DFT results

compound; symmetry; system; method; result
ScZr3C3Br2; P2/m; anion: C; DFT-r2SCAN; hydrolysis reaction energy ΔE for CH4 generation -3.14 eV per H₂O
Na4Mg2Sn6B9N9Se16; P-6m2; -; r²SCAN+rVV10; "D_calc 4.28 g cm⁻³; E_hull (compound itself excluded from the hull) 40 meV atom⁻¹; atomisation energy per atom 4.75 eV atom⁻¹"